VNb₂TaC₄ (P4/mmm, no. 123), W_Nb, 1 out of 8 by r²SCAN → lattice constant a 4.406 Å, lattice constant c 4.405 Å, mean distance from the doped site to its 6 nearest neighbours 2.179 Å, change in volume per atom -0.473 %
PdAl₆Ge₂ (P31m, no. 157), neutral V_Ge, supercell of 27 atoms by HSE → density of states within about 0.4 eV of the Fermi level 0.233 states/eV per atom
LaIr₂SnGe (P4/nmm, no. 129), Al_Ge, 1 out of 8 by r²SCAN → substitution energy -0.18 eV
Fe₂PtPd (P2/m, no. 10), Zn_Pt, 1 out of 8 by HSE03 → density of states within about 0.4 eV of the Fermi level 0.411 states/eV per atom, spin polarisation near the Fermi level -55.08 %, net spin moment of the cell 57.01 μB, largest spin moment on one atom 3.450 μB
YAu₅ (F-43m, no. 216), neutral V_Y, Y-rich limit, 24-atom supercell by HSE (remark: doubtful: it includes the strain energy of another functional's geometry) → formation energy 3.73 eV
BaAuSbTe3 (P21/m), (010) surface, 6.7 Å film by GGA-PBEsol → electron affinity 3.69 eV
Rb₂TiBr₄I₂ (C2/m, no. 12) by HSE → calculated smallest direct gap 2.373 eV
ZrNb₂CN₂ (P-3m1, no. 164), Hf_Zr, 1 out of 4 by HSE03+SOC → density of states within about 0.4 eV of the Fermi level 0.320 states/eV per atom
LaCuPdSb₂ (P4/nmm, no. 129), neutral Cu_Sb (4-fold site), 40-atom host supercell, chemical potentials taken from the elemental phases by vdW-DF3-opt2 (remark: doubtful: it includes the strain energy of another functional's geometry) → formation energy 0.35 eV
Co₈Pt (I4/mmm, no. 139), neutral Hᵢ, supercell of 27 atoms by r2SCAN+rVV10 → density of states within about 0.4 eV of the Fermi level 0.784 states/eV per atom, spin polarisation near the Fermi level -68.85 %, net spin moment of the cell 46.24 μB, largest spin moment on one atom 2.006 μB
Mg₂Al₂S₃Te₂ (P-3m1, no. 164), ultrathin sheet, 2-layer by PET-MAD-S 1.6+D3(BJ) (machine-learned potential) → cleavage energy 0.26 J/m2
Fe₃Pt₄Ni (Pmma, no. 51), Mn_Fe (site 2 of 3), 1 out of 12 by r²SCAN → spin polarisation near the Fermi level -46.10 %, net spin moment of the cell 48.72 μB, largest spin moment on one atom 4.002 μB
TiIr5 (Cmmm), (010) surface, 11.6 Å film by HSE → work function 5.00 eV
Co7Ni2 (P-31m) by EAM (force field) → lowest optical phonon at the zone centre (negative if imaginary) 97.47 cm⁻¹
MgScNi (Cmcm, no. 63), (001) slab, film 7.5 angstroms in thickness by mBEEF → work function 3.62 eV
IrSbP (P2₁/c, no. 14), (010) slab, film 6.2 angstroms in thickness by SevenNet-0 (machine-learned potential) → surface energy 0.64 J/m2
NaLiTiTeO₆ (R3, no. 146) by rMS-RPBEl (remark: doubtful) → electron effective mass 1.19 m_e
In₄Ga₂As₅Sb (P1, no. 1), neutral V_As (site 1 of 5), 24-atom host supercell, chemical potentials taken from the elemental phases by DFT-LDA → formation energy 2.41 eV
MgAg₃Ga₃ (R-3, no. 148), (0001) slab, film 10.4 angstroms in thickness by r²SCAN → work function 4.46 eV
Ta3V2C5 (C2/m), (100) surface, 8.9 Å film by HSE → density of states within about 0.2 eV of the Fermi level 0.223 states/eV per atom
MoFeIr6 (P4/mmm), neutral Fe vacancy, 32-atom cell, from the pure elements by r²SCAN (remark: not the ground state) → formation energy 2.24 eV
CaCuAs (P-6m2), (11-20) surface, 10.2 Å film by DFT-LDA (remark: doubtful: it includes the strain energy of another functional's geometry) → surface energy 1.20 J/m2
Hf₃AlN (Cmcm, no. 63), Si_Al, 1 out of 6 by HSE → density of states within about 0.4 eV of the Fermi level 0.374 states/eV per atom
TiCr₂ (Fd-3m, no. 227), Ta_Cr, 1 out of 16 by r²SCAN → lattice constant a 6.868 Å, mean distance from the doped site to its 6 nearest neighbours 2.524 Å, change in volume per atom 2.651 %